half-Heusler HfRhAs
functional: DFT (LDA)
volume per atom: 17.8 A^3/atom

Pb1 Si3 Sn6 [R3m, No. 160]
functional: DFT (LDA)
remark: doubtful: it includes the strain energy of another functional's geometry
E_f: 0.21 eV atom⁻¹